Computed values

Magnesium-site iron in MgO (charge 0, spin 2, about C2h symmetry, nucleus: Mg with 6 O at 2.06 to 2.11 Å, 4.21 Å from the atom with the most spin, mean of 4 alike) was studied in r2SCAN on HSE06 geometries, where its e²qQ/h for ²⁵Mg equals -1.29 MHz and its spin density integrated over the atom's Voronoi cell equals 0.004 electrons.